Calculations on cubic tungstic oxide (+1.6% (111) biaxial strain) with revPBE yield a calculated smallest direct gap of 1.581 eV. As measured, unstrained WO3 (P21/c) has a smallest direct gap of 3.5 eV (direct optical gap, photoelectrochemical).